First-principles data

Compound	System	Method	Remark	EIS − E(site⁰) − E(NH3, gas) [eV]	Formation energy of the final state from the neutral site and gas-phase NH3 [eV]
model 2 of the a-SiO2/a-InGaZnO4 interface with a nearby oxygen vacancy	1.8 Å into the amorphous SiO2 from interface 1, total charge 0, reaction: Si-Si + NH3 → Si-NH2 + H-Si	RPBE	one path at one site in one model; may include a change elsewhere in the stack; not checked against measurements	0.68	-0.52